WC run on SnHfS₄(110) surface (I4₁/a), 6.6 Å film (remark: doubtful: it includes the strain energy of another functional's geometry) finished: E_surf = 0.65 J m-2
r2SCAN meta-GGA run on Hf₃Ge₂(100) surface (P4/mbm), 7.1 Å film (remark: doubtful: it includes the strain energy of another functional's geometry) finished: E_surf = 2.31 J m-2
DFT (PBE) run on PdF2-type magnesium difluoride(001) surface, 4.9 Å film (remark: doubtful: it includes the strain energy of another functional's geometry) finished: E_surf = 0.68 J m-2
DFT (PBE) run on NiSbS (P213), (001) surface, 11.9 Å film finished: E_surf = 0.44 J m-2
MACE-MPA-0+D3(BJ) (machine-learned potential) run on quartz (silicon(IV) oxide) (P3₂21), (0001) surface, 5.5 Å film finished: E_surf = 2.41 J m-2 [measured: SiO2 (quartz, P3121): mean surface energy 0.78 J/m² (powder)]
PW91 run on Hf₂CN(010) surface (Pmmn), 9.1 Å film (remark: doubtful: it includes the strain energy of another functional's geometry) finished: E_surf = 1.50 J m-2
DFT-LDA run on delafossite PdCoO2 (R-3m), (11-20) surface, 4.2 Å film (remark: doubtful: it includes the strain energy of another functional's geometry) finished: E_surf = 1.97 J m-2
DFT (PBEsol) run on MoSi2-type CuHf₂(001) surface (I4/mmm), 5.6 Å film (remark: doubtful: it includes the strain energy of another functional's geometry) finished: E_surf = 2.65 J m-2
DFT (PBE) run on NbTa₃TiC₅(010) surface (Imm2), 6.7 Å film finished: E_surf = 1.52 J m-2
r2SCAN meta-GGA run on marcasite-type FeSe2 (Pnnm), (100) surface, 11.8 Å film finished: E_surf = 1.73 J m-2
DFT (PBE) run on ordered PdGe₀.₅Si₀.₅(010) surface (P2₁/m), 6.9 Å film (remark: doubtful: it includes the strain energy of another functional's geometry) finished: E_surf = 1.20 J m-2
DFT (PBEsol) run on C40 tantalum disilicide(0001) surface (P6₂22), 6.6 Å film (remark: doubtful: it includes the strain energy of another functional's geometry) finished: E_surf = 2.61 J m-2
r²SCAN+rVV10 run on C49-titanium disilicide(001) surface, 3.6 Å film (remark: doubtful: it includes the strain energy of another functional's geometry) finished: E_surf = 1.98 J m-2
EAM (force field) run on PtAg₃(111) surface (Pm3̄m), 9.3 Å film finished: E_surf = 1.24 J m-2
r2SCAN meta-GGA run on AgReO4 (I41/a), (001) surface, 8.5 Å film finished: E_surf = 0.28 J m-2
CHGNet 0.3.0 (machine-learned potential) run on ZnTiMoO6 (Cm), (010) surface, 5.5 Å film finished: E_surf = 0.38 J m-2
r2SCAN meta-GGA run on ordered Hg₀.₅Zn₀.₅Se₀.₅Te₀.₅(112̄0) surface (R3m), 6.5 Å film (remark: doubtful: it includes the strain energy of another functional's geometry) finished: E_surf = 0.27 J m-2
revPBE+D3(BJ) run on wurtzite zinc monoselenide(112̄0) surface (P6₃mc), 10.1 Å film (remark: doubtful: it includes the strain energy of another functional's geometry) finished: E_surf = 0.59 J m-2 [measured: ZnSe (F-43m): surface energy 0.6 J/m² ((110) face, fracture energy, fracture experiments)]
MEAM (force field) run on Al₇Co(110) surface (P2/m), 7.2 Å film finished: E_surf = 0.79 J m-2
revPBE run on GaAl₂In₃P₃As₃(010) surface (Cm), 18.4 Å film (remark: doubtful: it includes the strain energy of another functional's geometry) finished: E_surf = 0.59 J m-2
r²SCAN+rVV10 run on W₂VTiN₂(100) surface (Imm2), 8.4 Å film (remark: doubtful: it includes the strain energy of another functional's geometry) finished: E_surf = 2.40 J m-2
DFT (PBEsol) run on PtNiGe2 (Pmn21), (100) surface, 3.6 Å film finished: E_surf = 1.18 J m-2
vdW-DF run on ZnNa₆Ge₂(010) surface (C2/m), 10.4 Å film (remark: doubtful: it includes the strain energy of another functional's geometry) finished: E_surf = 0.50 J m-2
DFT (PBE) run on NbTaHfC₃(112̄0) surface (P3m1), 9.5 Å film (remark: doubtful: it includes the strain energy of another functional's geometry) finished: E_surf = 3.43 J m-2